Simulation summary

amorphous HfO₂ with 6.7 OH groups/nm², C atom (bonded to H and 2 N; C-N 1.33 to 1.35 Å) of intact adsorbed 1,2,4-triazole, coverage 0.84 per nm²
functional: PBEsol ΔSCF on r2SCAN+rVV10 geometries
remark: not checked against measurements; one small patch, and a learned potential made the glass; less sure, as electrons probably drifted into a level that the hole pulls down
core-level C 1s binding-energy shift (relative to C bonded to H and 2 N in gaseous triazole, 1.32 and 1.36 Å from its heavy neighbours): -0.98 eV

SiO2 on the polar faces of 4H-SiC, C atom (bonded to 3 Si at 1.78 to 1.79 Å; 0.0 Å from the defect's centre; 0.8 Å into the 4H-SiC from the interface at the C face (000-1) of 4H-SiC) at a C dangling bond (backed by three Si) (charge -1; 0.8 Å into the 4H-SiC from the interface at the C face (000-1) of 4H-SiC) in a stack
functional: r2SCAN ΔSCF on HSE06 geometries
remark: atoms' shifts narrowly missed their lab check; one small model of the interface
core-level C 1s binding-energy shift (relative to the same atom without the defect): -2.39 eV

(2×2) phase of fcc-site O on Ir(111) at 1/4 ML coverage, C atom (bonded to 2 H, C and Ga; one of 3 alike) of intact adsorbed GaEt3, coverage 0.98 per nm²
functional: PBEsol ΔSCF on r2SCAN+rVV10 geometries
remark: not checked against measurements; at best metastable, as a reacted form is lower
core-level C 1s binding-energy shift (relative to C bonded to 2 H, C and Ga in gaseous GaEt3, after adding the adsorbate-free surface's work function): -0.95 eV

α-cristobalite SiO₂(101) with 4.9 Q³ silanols/nm², C atom (in C7H19HfN2O; bonded to 3 H and C; one of 2 alike) of the adsorbed product of the step O-Hf(NEtMe)3* + MeOH → O-Hf(NEtMe)2(OMe)* + HNEtMe (earlier: Hf(NEtMe)4 binds at O-H and loses NEtMe as HNEtMe), coverage 0.61 per nm²
functional: PBEsol ΔSCF on r2SCAN+rVV10 geometries
remark: not checked against measurements; the product may have lower forms
core-level C 1s binding-energy shift (relative to C bonded to 3 H and C in gaseous Hf(NEtMe)4): -0.47 eV

bare Mo(110), C atom (in C8H10O2Ru; bonded to 3 H and C; one of 2 alike) of the adsorbed product of the step Ru(dmbd)(CO)3 → Ru(dmbd)(CO)2* + CO* (dmbd = 2,3-dimethylbutadiene), coverage 0.89 per nm²
functional: PBEsol ΔSCF on r2SCAN+rVV10 geometries
remark: not checked against measurements; the product may have lower forms; a charge-transfer final state, so the main line may lie higher
core-level C 1s binding-energy shift (relative to C bonded to 3 H and C in gaseous Ru(dmbd)(CO)3, after adding the adsorbate-free surface's work function): -1.35 eV

uncovered (0001) face of ruthenium, C atom (in C13H17HfO; bonded to 3 C and Hf; one of 2 alike) of reacted Hf(MeCp)2Me(OMe) (split into C13H17HfO (on Ru) and CH3 (on Ru)), coverage 0.63 per nm²
functional: r2SCAN ΔSCF on r2SCAN+rVV10 geometries
remark: not checked against measurements; other products may be lower
core-level C 1s binding-energy shift (relative to C bonded to 3 C and Hf in gaseous Hf(MeCp)2Me(OMe), after adding the adsorbate-free surface's work function): -0.23 eV
initial-state part of the C 1s shift (relative to C bonded to 3 C and Hf in gaseous Hf(MeCp)2Me(OMe), after adding the adsorbate-free surface's work function): 1.87 eV
final-state (screening) part of the C 1s shift (relative to C bonded to 3 C and Hf in gaseous Hf(MeCp)2Me(OMe), after adding the adsorbate-free surface's work function): -2.10 eV

pristine (010) facet of Pnma NiSi (smallest lattice constant b), C atom (in C2F3O; bonded to 3 F and C) of reacted CF3COOH (split into OH (on Si) and C2F3O (on Ni and Si)), coverage 0.89 per nm²
functional: RPBE ΔSCF on r2SCAN+rVV10 geometries
remark: not checked against measurements; the thin slab distorts; the surface is metastable, as it has a lower form; other products may be lower
core-level C 1s binding-energy shift (relative to C bonded to 3 F and C in gaseous CF3COOH, after adding the adsorbate-free surface's work function): -3.48 eV

clean (100) surface of germanium with p(2×2) ordering of buckled dimers, C atom (in CH3; bonded to 3 H, and to Ge of the surface) of reacted GaMe3 (split into C2H6Ga (on Ge) and CH3 (on Ge)), coverage 0.78 per nm²
functional: r2SCAN ΔSCF on r2SCAN+rVV10 geometries
remark: not checked against measurements; other products may be lower
core-level C 1s binding-energy shift (relative to C bonded to 3 H and Ga in gaseous GaMe3): -1.00 eV
initial-state part of the C 1s shift (relative to C bonded to 3 H and Ga in gaseous GaMe3): 1.08 eV
final-state (screening) part of the C 1s shift (relative to C bonded to 3 H and Ga in gaseous GaMe3): -2.08 eV